DFT results

transition-state theory on optB88-vdW//r²SCAN+rVV10 predicts that SiHCl3 adsorbed on Si(100)-(2×1) with Cl-Si-Si-Cl surface dimers (one Cl per dimer atom) (surface cell area 1.18 nm²) (remark: not checked against measurements) has a log10 of the rate coefficient for molecular desorption in s⁻¹ at 150 °C of 12.6. transition-state theory on optB88-vdW//r²SCAN+rVV10 predicts that tetrakis(dimethylamido)hafnium adsorbed on a full inhibitor layer of benzaldehyde (bound by benzaldehyde → C7H5O* + ½ H2; 2.0 per nm²) on W (110), bare (surface cell area 1.48 nm²) (remark: not checked against measurements; with estimated vibrations) has a log10 of the rate coefficient for molecular desorption in s⁻¹ at 150 °C of 11.5. transition-state theory on r²SCAN+rVV10 predicts that tetrakis(dimethylamido)hafnium adsorbed on a full inhibitor layer of bis(dimethylamino)dimethylsilane (bound by SiMe2(NMe2)2 → SiC6H17N2* + ½ H2; 1.9 per nm²) on Ru (0001), bare (surface cell area 1.57 nm²) (remark: not checked against measurements; with estimated vibrations) has a log10 of the rate coefficient for molecular desorption in s⁻¹ at 150 °C of 11.6. transition-state theory on rev-vdW-DF2//r²SCAN+rVV10 predicts that (2,4-dimethylpentadienyl)(ethylcyclopentadienyl)ruthenium adsorbed on a full inhibitor layer of acetic acid (bound by AcOH + OH* → C2H3O2* + H2O; 3.4 per nm²), less one molecule per cell, on a-SiO₂ with a surface OH coverage of 4.1 per nm² (surface cell area 1.45 nm²) (remark: not checked against measurements; one patch of a glass that a learned potential made; the slab has a lower form; with estimated vibrations) has a log10 of the rate coefficient for molecular desorption in s⁻¹ at 150 °C of 11.8. transition-state theory on optB88-vdW//r²SCAN+rVV10 gives a full inhibitor layer of diethyl disulfide (bound by Et2S2 → Et2S2*) on amorphous HfO2 with 6.7 OH per nm² (1.19 nm² cell, 0.8 molecules per nm²) (remark: r2SCAN+rVV10 missed its lab check on layers' densities and losses; one more molecule would fit; one patch of a glass that a learned potential made; this layer may not form) a log10 of the rate coefficient for molecular desorption in s⁻¹ at 150 °C of 2.4, a log10 of the rate coefficient for molecular desorption in s⁻¹ at 250 °C of 5.3, a log10 of the rate coefficient for molecular desorption in s⁻¹ at 350 °C of 7.2 and a log10 of the rate coefficient for molecular desorption in s⁻¹ at 450 °C of 8.5. transition-state theory on r²SCAN+rVV10 gives tetrakis(dimethylamido)hafnium adsorbed on a full inhibitor layer of HCOOH (bound by HCOOH → CHO2* + ½ H2; 6.7 per nm²) on Cu (111), bare (surface cell area 1.48 nm²) (remark: not checked against measurements; with estimated vibrations) a log10 of the rate coefficient for molecular desorption in s⁻¹ at 150 °C of 12.9. transition-state theory on ωB97M-V//r²SCAN+rVV10 predicts that tetrakis(dimethylamido)hafnium adsorbed on a full inhibitor layer of pivalic acid (bound by tBuCOOH + NH2* → C5H9O2* + NH3; 3.4 per nm²) on amorphous Si3N4 with 4.3 NH2 and 4.3 NH per nm² (1.16 nm² cell) (remark: not checked against measurements; one patch of a glass that a learned potential made; the slab has a lower form; with estimated vibrations) has a log10 of the rate coefficient for molecular desorption in s⁻¹ at 150 °C of 11.4 and a log10 of the rate coefficient for molecular desorption in s⁻¹ at 250 °C of 12.9. transition-state theory on optB88-vdW//r²SCAN+rVV10 predicts that tetrakis(dimethylamido)hafnium adsorbed on a full inhibitor layer of pyridine (bound by pyridine → C5H4N* + ½ H2; 4.5 per nm²) on bare (100) face of TiN (surface cell area 1.78 nm²) (remark: not checked against measurements; with estimated vibrations) has a log10 of the rate coefficient for molecular desorption in s⁻¹ at 150 °C of 10.2, a log10 of the rate coefficient for molecular desorption in s⁻¹ at 250 °C of 11.9 and a log10 of the rate coefficient for molecular desorption in s⁻¹ at 350 °C of 13.1.